First-principles data

TM run on Ti2NbAl5 (I4/mmm) finished: near-Fermi-level density of states (DOS, window half-width ≈ 0.2 eV) = 0.620 states/eV per atom